A neutral O atom on P's site in clean (2×4)-reconstructed (001) surface of InP with mixed dimers (surface cell area 2.77 nm²) was studied in r²SCAN+rVV10 (remark: this method missed its lab check), where its segregation energy from the seventh atomic layer to the third atomic layer (negative if favourable) equals -0.72 eV and its energy change on moving the atom from the seventh to the fifth atomic layer, negative if favourable equals -0.24 eV.